formula & system & functional & remark & result \\
\hline
wurtzite Al$_{0.75}$Sc$_{0.25}$N doped with 12.5% Lu on the cation sites & fully relaxed, single Al$_{30}$Sc$_{12}$Lu$_{6}$N$_{48}$ SQS & r2SCAN+rVV10 & - & mean BEC of Al perpendicular to c 2.64 e; average Born effective charge of Al along the c axis 2.77 e; mean BEC of Lu perpendicular to c 2.83 e; average Born effective charge of Lu along the c axis 3.18 e; mean BEC of Sc perpendicular to c 3.02 e; average Born effective charge of Sc along the c axis 3.31 e \\
lithium- and tantalum-codoped wurtzite AlN, with 4.17% and 4.17% of cation sites occupied, respectively & fully relaxed, single Al$_{44}$Li$_{2}$Ta$_{2}$N$_{48}$ SQS & r2SCAN+rVV10 & - & mean BEC of Al perpendicular to c 2.56 e; average Born effective charge of Al along the c axis 2.73 e; mean BEC of Li perpendicular to c 0.91 e; average Born effective charge of Li along the c axis 0.98 e; mean BEC of Ta perpendicular to c 3.65 e; average Born effective charge of Ta along the c axis 4.34 e \\
tetragonal (P42/nmc) HfO2 with Al on 6.25% of the cation sites, Ti on 3.12% of the cation sites and compensating vacancies on 1.56% of the O sites & stress-free, one quasi-random Hf29Al2TiO63 cell & r2SCAN+rVV10 & the tetragonal cell is distorted, and is tetragonal only on average & average dynamical charge of Al, Born (transverse) 3.12 e; average dynamical charge of Hf, Born (transverse) 5.18 e; average dynamical charge of Ti, Born (transverse) 5.18 e; average dynamical charge of O, Born (transverse) -2.56 e \\
wurtzite AlN doped with 16.7% B on the cation sites & film orientation (0001), +2% biaxial strain, Al$_{40}$B$_{8}$N$_{48}$ simulation cell, one quasi-random structure & r2SCAN+rVV10 & - & mean BEC of Al perpendicular to c 2.54 e; average Born effective charge of Al along the c axis 2.75 e; mean BEC of B perpendicular to c 2.37 e; average Born effective charge of B along the c axis 2.28 e; mean BEC of N perpendicular to c -2.51 e; average Born effective charge of N along the c axis -2.68 e \\